Calculated properties

rhombohedral calcium lanthanum cerium nitride Ca3La7Ce3N13 (No. 146), temperature: 600, bands: hse06, carriers: electrons, doping: 19 | AMSET without the carriers' screening of phonons (r²SCAN's bands fitted to HSE06's, with spin-orbit coupling) | n-type Seebeck coefficient S (10¹⁹ cm⁻³, 600 K, AMSET): -415 μV/K | n-type PF_max at 600 K calculated with AMSET: 17.7 μW/(cm K²) | n-type PF_max at 600 K (AMSET, best axis): 18.3 μW/(cm K²) | AMSET n-type PF_best/PF_worst at 600 K and the optimal doping for the best axis: 1.1 | maximum figure of merit zT under electron doping at 600 K using an assumed lattice thermal conductivity: 0.68
chalcopyrite CuBSe2 | a model fitted to full electron-phonon transport (PBEsol, on bands fitted to HSE06's, with spin-orbit coupling) | optimised power factor S²σ for hole doping (directional mean, model calibrated on full matrix elements): 29 μW/(cm K²)
hexagonal Zr2Mo2SiC3 (No. 194) | DFT-PBEsol | crystal density: 7.28 g cm⁻³ | E_compound − E_competing phases: 65 meV per atom | DOS at the Fermi level: 0.38 per eV per atom
tetragonal NdZn3Pb intermetallic (No. 107) | DFT-r2SCAN | incompressibility: 68 GPa
triclinic CsGe2Br5 (No. 1) | HSEsol | computed minimum direct energy gap: 2.32 eV | crystal density: 4.10 g cm⁻³ | E_compound − E_competing phases: 17 meV per atom
KSrP (P4/nmm), (103) surface | r²SCAN+rVV10 | γ_surf: 0.5 J/m^2
VFeSb (F-43m) | DFT-r2SCAN | E_form: -0.1 eV per atom
orthorhombic magnesium chromium iridium sulfide MgCrIrS4 (No. 74) | DFT-r2SCAN | net spin moment: 0.0 Bohr magnetons per atom